First-principles data

Ga dangling bond with As, As, O back bonds plus an extra S, near the interface of Al<sub>2</sub>O<sub>3</sub> and cation-terminated In<sub>0.5</sub>Ga<sub>0.5</sub>As(001), distance into In<sub>0.5</sub>Ga<sub>0.5</sub>As from interface 1: 0.4 Å (upper cation-terminated (001) face of In<sub>0.5</sub>Ga<sub>0.5</sub>As, Al<sub>2</sub>O<sub>3</sub> overlayer) by TASK (remark: one site in one model; a metastable level in HSE06; a lower structure may be missing; the passivant also bonds to other atoms; the same calculation in HSE06 missed its lab check) -> thermodynamic charge-state transition energy (+1/0) from the valence band top of In<sub>0.5</sub>Ga<sub>0.5</sub>As 0.59 eV